DFT results

crystal & case & theory & remark & result \\
\hline
a-Si$_{3}$N$_{4}$ with 4.3 NH$_{2}$/nm² and 4.3 NH/nm² & reaction N-H* + MoO2Cl2 → N-MoO2Cl* + HCl at a full inhibitor layer of acetylacetone (enol) (bound by Hacac + NH2* → C5H7O2* + NH3; 3.4 per nm²), 1.16 nm² supercell, gas pressure 10 Pa & transition-state theory on optB88-vdW//r2SCAN+rVV10 & not checked against measurements; from a constrained structure, not a true saddle; its edge-sharing tetrahedra may be unusually reactive; one patch of a glass that a learned potential made; the slab has a lower form; with estimated vibrations & log10 of the rate constant of the reaction from the adsorbed state in s⁻¹ (400 °C) -15.8 \\
non-crystalline HfO$_{2}$ with 6.7 surface OH groups per square nanometer & reaction O-H* + HfCl4 → O-HfCl3* + HCl at a full inhibitor layer of hexanethiol (bound by HexSH + OH* → C6H13S* + H2O; 4.2 per nm²), 1.19 nm² supercell, gas pressure 10 Pa & transition-state theory on optB88-vdW//r2SCAN+rVV10 & not checked against measurements; from a constrained structure, not a true saddle; one patch of a glass that a learned potential made; the true top may be higher; with estimated vibrations & log10 of the rate constant of the reaction from the adsorbed state in s⁻¹ (250 °C) 2.6 \\
non-crystalline SiO$_{2}$ with 4.1 surface OH groups per square nanometer & reaction [C2H3O2]* + MoCl5 → Cl* + [C2H3O2]MoCl4 at a full inhibitor layer of acetic acid (bound by AcOH + OH* → C2H3O2* + H2O; 3.4 per nm²), less one molecule per cell,, 1.45 nm² supercell, gas pressure 10 Pa & transition-state theory on rev-vdW-DF2//r2SCAN+rVV10 & not checked against measurements; an unconfirmed saddle; one patch of a glass that a learned potential made; the slab has a lower form; with estimated vibrations & log10 of the rate constant of the reaction from the adsorbed state in s⁻¹ (400 °C) 0.7 \\
amorphous Al2O3 with 7.2 OH per nm² & reaction [C5H7O2]* + WCl5 → Cl* + [C5H7O2]WCl4 at a full inhibitor layer of acetylacetone (enol) (bound by Hacac + OH* → C5H7O2* + H2O; 3.6 per nm²), 1.11 nm² cell, gas at 10 Pa & transition-state theory on rev-vdW-DF2//r2SCAN+rVV10 & not checked against measurements; from a constrained structure, not a true saddle; one patch of a glass that a learned potential made; the slab has a lower form; the true top may be higher; with estimated vibrations & log10 of the rate constant of the reaction from the adsorbed state in s⁻¹ (400 °C) -11.5 \\